Task: estimate the PBEsol result for layered hexagonal (held flat) ZnO with uncompensated vacancies on 4.17% of the O sites (supercell of Zn48O46, σij = 0 for all components) (remark: not checked against measurements).
Answer: energy difference from the wurtzite phase, E − E_wurtzite 128.9 meV per formula unit

Task: estimate the r2SCAN result for Dy-substituted AlN in the rocksalt structure (Dy cation-site fraction 16.7%) (fully relaxed, single Al40Dy8N48 SQS) (remark: the same calculation in r2SCAN+rVV10 missed its lab check).
Answer: energy difference from the wurtzite phase, E − E_wurtzite 432.5 meV per formula unit

Task: estimate the PBEsol result for sphalerite-type AlN with Sc occupying 25% of the cation sublattice (fully relaxed, single Al36Sc12N48 SQS) (remark: not checked against measurements).
Answer: energy difference from the wurtzite phase, E − E_wurtzite 38.7 meV per formula unit

Q: What does r2SCAN+rVV10 give for Zn/Ta co-doped zinc-blende AlN (25% Zn and 12.5% Ta, as fractions of cation sites) (fully relaxed, single Al30Zn12Ta6N48 SQS) (remark: not checked against measurements)?
A: The energy difference from the wurtzite phase, E − E_wurtzite is 62.8 meV per formula unit.

Q: What does LDA give for sphalerite-type AlN with Sc occupying 8.33% of the cation sublattice (fully relaxed, single Al44Sc4N48 SQS) (remark: not checked against measurements)?
A: The energy difference from the wurtzite phase, E − E_wurtzite is 57.0 meV per formula unit.

Q: What does r2SCAN give for NaCl-type Al0.67Sc0.33N with 2.08% Mg and 2.08% Hf substitution on the cation sublattice (fully relaxed, single Al30Sc16HfMgN48 SQS) (remark: the same calculation in r2SCAN+rVV10 missed its lab check)?
A: The energy difference from the wurtzite phase, E − E_wurtzite is 136.0 meV per formula unit.

Task: estimate the r2SCAN+rVV10 result for NaCl-type GaN with 12.5% Zn and 12.5% Zr substitution on the cation sublattice (fully relaxed, single Ga36Zn6Zr6N48 SQS) (remark: this method missed its lab check).
Answer: energy difference from the wurtzite phase, E − E_wurtzite 592.9 meV per formula unit

Task: estimate the r2SCAN+rVV10 result for layered hexagonal (held flat) AlN with Zr on 6.25% of the cation sites and compensating vacancies on 2.08% of the cation sites (stress-free, one quasi-random Al44Zr3N48 cell) (remark: not checked against measurements).
Answer: energy difference from the wurtzite phase, E − E_wurtzite 156.2 meV per formula unit

Q: What does r2SCAN+rVV10 give for NaCl-type AlN with 25% Zn and 25% Hf substitution on the cation sublattice (fully relaxed, single Al24Zn12Hf12N48 SQS) (remark: this method missed its lab check)?
A: The energy difference from the wurtzite phase, E − E_wurtzite is 185.6 meV per formula unit.

Q: What does r2SCAN give for GaN, layered hexagonal, buckling suppressed by constraint, La dopant on 16.7% of cation sites (fully relaxed, single Ga40La8N48 SQS) (remark: not checked against measurements)?
A: The energy difference from the wurtzite phase, E − E_wurtzite is 400.1 meV per formula unit.

Task: estimate the LDA result for Y-substituted GaN in the rocksalt structure (Y cation-site fraction 16.7%) (fully relaxed, single Ga40Y8N48 SQS) (remark: the same calculation in r2SCAN+rVV10 missed its lab check).
Answer: energy difference from the wurtzite phase, E − E_wurtzite 595.3 meV per formula unit

Q: What does LDA give for Y-substituted AlN in the rocksalt structure (Y cation-site fraction 25%) (fully relaxed, single Al36Y12N48 SQS) (remark: the same calculation in r2SCAN+rVV10 missed its lab check)?
A: The energy difference from the wurtzite phase, E − E_wurtzite is 249.3 meV per formula unit.